Computed values

crystal; space group; functional; result
V2Rh2In; I4/mmm; HSE06; average DOS within approximately ±0.2 eV of the Fermi level 0.428 states/eV per atom
Ru5Cu2Ni; R-3m; PBEsol; "average DOS within approximately ±0.2 eV of the Fermi level 1.255 states/eV per atom; near-E_F spin polarization 8.60 %; highest spin magnetic moment among all atomic sites 0.610 Bohr magnetons"